Within r2SCAN on HSE06 geometries, the complex formed by lanthanum at the zirconium position and niobium at the zirconium position in monoclinic ZrO2 in P21/c, no. 14 (charge -1, spin 1/2, about C1 symmetry, nucleus: O with 1 Nb at 1.98 Å, 1 Zr at 2.01 Å and 1 La at 2.27 Å, 1.98 Å from the atom with the most spin) is found to have a quadrupole coupling eQVzz/h of ¹⁷O of 2.20 MHz and a net spin on the atom (in its Voronoi cell) of 0.008 electrons.